First-principles data

formula  space group  system  functional  density of states within about 0.2 eV of the Fermi level [states/eV per atom]
ZrTiGeSi3  C2  (100) surface, 4.3 Å film  PBEsol  0.538
face-centered cubic Pd(111) surface  -  t_film = 15.9 Å  PBE  2.265
W  Im-3m  (110) surface, 11.3 Å film  LDA  0.736
orthorhombic PtCoGeSi(100) surface  Pmn2₁, no. 31  t_film = 5.2 Å  PBEsol  0.564
PdSe2  Pa-3  (111) surface, 3.6 Å film  PBE  1.008
tetragonal intermetallic Zr₃Ga₂(100) surface  P4/mbm, no. 127  t_film = 10.9 Å  PBE  1.240
rhombohedral lanthanum nickel silicide (LaNi₂Si)  R-3m, no. 166  (11-20) facet, t_film = 8.0 Å  PBEsol  0.805
intermetallic NbAl₃  -  thin (100)-oriented layer, ≈8 Å thick, Al → Ga substitution at the outermost Al sites  PBE  0.651